DFT results

According to DFT (r2SCAN), 50ZnO-19GeO<sub>2</sub>-16WO<sub>3</sub>-15HfO<sub>2</sub> glass (mol%) (remark: a learned potential made the glass) has a low-frequency dielectric constant of 13.1.

At the DFT (r2SCAN) level, 83TiO<sub>2</sub>-17PbO glass (mol%) (remark: a learned potential made the glass) shows a low-frequency dielectric constant of 29.7.

According to DFT (r2SCAN), Ge<sub>28</sub>Se<sub>72</sub> glass (remark: a learned potential made the glass) has a low-frequency dielectric constant of 8.10.

According to DFT (r2SCAN), amorphous Si74K26 oxide (remark: a learned potential made the glass) has a low-frequency dielectric constant of 5.20.

According to DFT (r2SCAN), 72ZnO-15WO<sub>3</sub>-13SiO<sub>2</sub> glass (mol%) (remark: a learned potential made the glass) has a low-frequency dielectric constant of 12.8.

According to DFT (r2SCAN), amorphous Zn38In32Ge30 oxide (remark: a learned potential made the glass) has a low-frequency dielectric constant of 12.4.

At the DFT (r2SCAN) level, amorphous Si75La25 oxynitride with 25% N (remark: a learned potential made the glass) shows a low-frequency dielectric constant of 11.7.

According to DFT (r2SCAN), N<sub>51</sub>Si<sub>49</sub> glass (2.551 g/cm3) (remark: a learned potential made the glass) has a low-frequency dielectric constant of 8.99.

According to DFT (r2SCAN), B<sub>47</sub>N<sub>46</sub>C<sub>7</sub> glass (3.114 g/cm3) (remark: a learned potential made the glass) has a low-frequency dielectric constant of 9.34.

According to DFT (r2SCAN), amorphous Si52Al29P19 oxide (remark: a learned potential made the glass) has a low-frequency dielectric constant of 4.32.

According to DFT (r2SCAN), amorphous Sb38S50Se12 (remark: a learned potential made the glass) has a low-frequency dielectric constant of 19.2.

According to DFT (r2SCAN), 33.3La<sub>2</sub>O<sub>3</sub>-48ZrO<sub>2</sub>-18.7TiO<sub>2</sub> glass (mol%) (remark: a learned potential made the glass) has a low-frequency dielectric constant of 25.4.

At the DFT (r2SCAN) level, 80.2SiO<sub>2</sub>-10.2B<sub>2</sub>O<sub>3</sub>-9.6Al<sub>2</sub>O<sub>3</sub> glass (mol%) (remark: a learned potential made the glass) shows a low-frequency dielectric constant of 4.08.

At the DFT (r2SCAN) level, 75ZnO-20SnO<sub>2</sub>-5MgO glass (mol%) (remark: a learned potential made the glass) shows a low-frequency dielectric constant of 14.5.

At the DFT (r2SCAN) level, 71ZnO-29MgO glass (mol%) (remark: a learned potential made the glass) shows a low-frequency dielectric constant of 11.6.

At the DFT (r2SCAN) level, amorphous N51B44Si5 at 2.297 g/cm³ (remark: a learned potential made the glass) shows a low-frequency dielectric constant of 6.68.

At the DFT (r2SCAN) level, Si<sub>0.63</sub>Sr<sub>0.37</sub>O<sub>0.902</sub>N<sub>0.486</sub> glass (remark: a learned potential made the glass) shows a low-frequency dielectric constant of 10.4.

At the DFT (r2SCAN) level, amorphous Si69B31 oxynitride with 58% N (remark: a learned potential made the glass) shows a low-frequency dielectric constant of 5.92.

According to DFT (r2SCAN), Si<sub>0.5</sub>Al<sub>0.33</sub>Y<sub>0.17</sub>O<sub>1.065</sub>N<sub>0.457</sub> glass (remark: a learned potential made the glass) has a low-frequency dielectric constant of 9.10.

At the DFT (r2SCAN) level, SiO<sub>1.24</sub>N<sub>0.507</sub> glass (remark: a learned potential made the glass) shows a low-frequency dielectric constant of 4.92.

According to DFT (r2SCAN), B<sub>55</sub>C<sub>28</sub>N<sub>17</sub> glass (2.530 g/cm3) (remark: a learned potential made the glass) has a low-frequency dielectric constant of 10.8.

According to DFT (r2SCAN), amorphous Ge23S50Te27 (remark: a learned potential made the glass) has a low-frequency dielectric constant of 11.2.

According to DFT (r2SCAN), Si<sub>0.65</sub>Al<sub>0.35</sub>O<sub>0.73</sub>N<sub>0.73</sub> glass (remark: a learned potential made the glass) has a low-frequency dielectric constant of 8.26.

According to DFT (r2SCAN), amorphous Hf76Si17Al7 oxynitride with 50% N (remark: a learned potential made the glass) has a low-frequency dielectric constant of 20.1.